Simulation summary

Q: What does PBE+U give for LiCa2Co3O6 in Fmmm?
A: The net moment is 0.0 μB/atom.

Task: estimate the r2SCAN result for monoclinic La2FeAlO6 (lanthanum iron aluminum oxide) in C2/m.
Answer: net moment 0.5 μB/atom

Task: estimate the r2SCAN result for CrTiHfN3 in I4mm.
Answer: net moment 0.4 μB/atom

Task: estimate the r2SCAN result for Cs2In2Cr2O7 in P-31m.
Answer: net moment 0.5 μB/atom

Task: estimate the RPBE result for tetragonal MoCoZn2 intermetallic in P4/mmm.
Answer: net moment 0.4 μB/atom

Q: What does RPBE give for NiPd in P4mm?
A: The net moment is 0.5 μB/atom.

Task: estimate the PBEsol result for trigonal LaYV2O6 (lanthanum yttrium vanadium oxide) in P-3m1 (magnetic ordering: ferromagnetic).
Answer: net moment 0.4 μB/atom

Task: estimate the rSCAN result for tetragonal LiCoO2 (lithium cobalt oxide) in P4/mmm.
Answer: net moment 0.8 μB/atom

Task: estimate the r2SCAN result for K2NiGe2O6 in C2221.
Answer: net moment 0.2 μB/atom

Task: estimate the PBE result for orthorhombic FeIrNi2 intermetallic in Pmm2 ([010] axis strained uniaxially by +1.5%).
Answer: net moment 1.0 μB/atom

Q: What does PBEsol give for tetragonal CoAgAl2 intermetallic in P4/mmm (ε = +2% along [001], all other strain components zero)?
A: The net moment is 0.1 μB/atom.

Q: What does r2SCAN give for Cr2Si in P-3m1 (remark: doubtful)?
A: The net moment is 0.7 μB/atom.